Calculations on NaVMo2O8 (space group C2/m) with r2SCAN+U yield a saturation magnetisation μ_0M_s of 0.13 T.
With DFT (r2SCAN), we obtain for Ba5Ga2Zn (space group I4/mcm, no. 140) a saturation magnetisation μ_0M_s of 0.006 T and a spin polarisation at the Fermi level of 33 %.
With r2SCAN+U, we obtain for Li4MnO16P4V3 (space group Pm, no. 6) a saturation magnetisation μ_0M_s of 0.079 T.
Calculations on SrCaCuF6 (space group P-31c) with DFT (r2SCAN) yield a saturation magnetisation μ_0M_s of 0.084 T.
Calculations on Pt8RuV2 (space group C2/m, no. 12) with DFT (r2SCAN) yield a saturation magnetisation μ_0M_s of 0.032 T and a spin polarisation at the Fermi level of 38 %.
Calculations on AsCrTi (space group P-62m, no. 189) with DFT (r2SCAN) yield a saturation magnetisation μ_0M_s of 0.55 T and a spin polarisation at the Fermi level of 51 %.
With r2SCAN+U, we obtain for F8Na2VY (space group Cmmm, no. 65) a saturation magnetisation μ_0M_s of 0.14 T.
With DFT (r2SCAN), we obtain for Ni5Sc12Sn (space group Immm, no. 71) a saturation magnetisation μ_0M_s of 0.025 T and a spin polarisation at the Fermi level of 14 %.